CdSnNAs (R3m, #160) | GGA-PBEsol | a 3.757 Å | cell parameter along the c axis 20.58 Å | density 6.337 g/cm3 | average distance from each atom to its closest neighbor 2.326 Å
LiTi8O13 (R-3, #148) | GGA-PBE | density of states N(E) averaged over approximately E_F ± 0.4 eV 0.297 states/eV per atom
GeSi2O6 (C222), +3% biaxial strain in the (001) plane | rigid-ion Morse (force field) | ΔE vs. the undeformed cell 10.59 meV/atom | ⟨σ_∥⟩ (tension positive) 3.765 GPa
ordered Ge0.25Si0.75 (P3m1, #156), +1.6% [0001] uniaxial strain, lateral dimensions fixed | GFN1-xTB (tight binding) | softest optical mode frequency at q = 0 (negative if unstable) 80.97 1/cm
Sr2RuSnO6 (I4/m, #87) | RPBE | magnetization M 0.20 μ_B/atom
Pd3Pt2NiSi3 (Pm, #6) | GGA-PBEsol | mean atomic volume 13.6 Å^3/atom
Y2ScInN4 (P2/m), -1% biaxial strain in the (010) plane | MACE-MPA-0+D3(BJ) (machine-learned potential) (remark: without LO-TO splitting) | highest optical phonon frequency at Γ 582 1/cm
SnMgO2 (P4mm), at 4 GPa | PBE+D3(BJ) | calculated VBM–CBM gap 0.89 eV
Ni (Fd-3m, #227) | LDA (remark: doubtful) | density of states N(E) averaged over approximately E_F ± 0.2 eV 2.039 states/eV per atom
SiO2 (I41/amd, #141) | LDA | electron effective mass 0.45 m_0; vs lab value: SiO2 (amorphous): electron mass 0.5 m_e (film, tunnelling effective mass, thermally grown thin oxide, Fowler-Nordheim tunnelling)
WSeTe, sheet, +2% biaxial strain in its plane | rev-vdW-DF2 | calculated minimum direct band gap 1.141 eV
ScGe2SbS5, sheet, +1% biaxial strain in its plane | HSE | calculated VBM–CBM gap 1.18 eV